When Tb2C2Te (space group C2/c) is calculated with HSE06, the enthalpy of formation is -0.85 eV atom⁻¹. We ran HSE06 on defect chalcopyrite zinc selenogallate and found that its enthalpy of formation is -0.78 eV atom⁻¹. When Pa3Au4Zn2 (space group C2/m) is calculated with r²SCAN+rVV10, the enthalpy of formation is -0.46 eV atom⁻¹. We ran r²SCAN+rVV10 on LiSiS2 (space group P2/c) and found that its enthalpy of formation is -0.98 eV atom⁻¹. When InSn2S4 (space group R-3m) is calculated with r²SCAN, the enthalpy of formation is -0.50 eV atom⁻¹. When Ca4TiN4 (space group P-1) is calculated with HSE06+D3, the enthalpy of formation is -1.33 eV atom⁻¹. When GeIrS (space group P2_1/c) is calculated with r²SCAN, the enthalpy of formation is -0.54 eV atom⁻¹. We ran r²SCAN on L10 iron palladium (space group P4/mmm) and found that its enthalpy of formation is -0.12 eV atom⁻¹.